Calculated properties

1. As vacancy close to the GaAs(110)/HfO$_{2}$ interface, 0.9 Å into the GaAs from interface 1, the upper (110) face of GaAs against HfO2, at a site bonded to 3 Ga + 1 Hf: r2SCAN meta-GGA (remark: one site in one model; a metastable level in HSE06; the defect moves or rebonds away from this site; includes a wider rearrangement of the stack; not converged with the cell's size; the same calculation in HSE06 missed its lab check) transition level above valence band of GaAs (-2/-3) 0.69 eV
2. interstitial O in the near-interface region of the Al$_{2}$O$_{3}$/Ga-terminated GaAs(001) system, 2.4 Å into the GaAs from interface 2, the lower cation-terminated (001) face of GaAs against Al2O3, bonded to 1 As + 1 Ga at charge 0, bonded to 4 Ga at charge -2: HISS (remark: one site in one model; a metastable level in HSE06; its depth differs with its charge; the same calculation in HSE06 missed its lab check) transition level above valence band of GaAs (-1/-2) 0.27 eV